DFT results

With transition-state theory on rev-vdW-DF2//r2SCAN+rVV10 (no better than guessing on published processes), we obtain for the initial uptake of bis(ethylcyclopentadienyl)ruthenium after the inhibitor acetic acid (100 Pa; a layer with a one-molecule gap in each cell wherever it stays) on bare Ru(0001) compared with β-Si3N4(0001) terminated by 6.0 OH and 6.0 NH groups per nm² (precursor at 10 Pa) (remark: this method missed its lab check on sticking probabilities; first steps on ideal surfaces, not a film's selectivity; the slab has a lower form; this approach missed its lab check on selectivity; uptake on Ru(0001) is rough) a log₁₀ of the uptake-rate ratio of Ru(0001) to hydroxylated Si3N4 at 150 °C of 10.2, a log₁₀ of the uptake-rate ratio of Ru(0001) to hydroxylated Si3N4 at 250 °C of 6.9 and a log₁₀ of the uptake-rate ratio of Ru(0001) to hydroxylated Si3N4 at 350 °C of 4.8.